DFT results

Ti2GeO2 in Immm
functional: r2SCAN meta-GGA
remark: the magnetic order is undecided
largest atomic moment: 0.08 μB
magnetisation: 0.01 T
size of the spin polarisation at Fermi level: 2 %
lead of parallel spins over the best other order: 1 meV per magnetic atom

manganese palladium carbide (Mn9Pd9C2) in P4_2/m
functional: r2SCAN meta-GGA
largest atomic moment: 4.21 μB
magnetisation: 0.00 T
size of the spin polarisation at Fermi level: 0.00 %
lead of parallel spins over the best other order: -100 meV per magnetic atom